First-principles data

rev-vdW-DF2//r2SCAN+rVV10 run on H/Si(111) at a coverage of one H on every top-layer Si atom, etch step (*Si)GeH3 + H(g) → *Si• + GeH4(g) (H• breaking the last Ge-Si back bond, from the Ge side), cell area 1.15 nm² (remark: r2SCAN+rVV10 missed its lab check on barriers; no saddle was found; semilocal DFT tends to lower or remove radicals' barriers) finished: effective activation energy Ea,eff (largest rise from any state to any subsequent state, desorption included) = 0.21 eV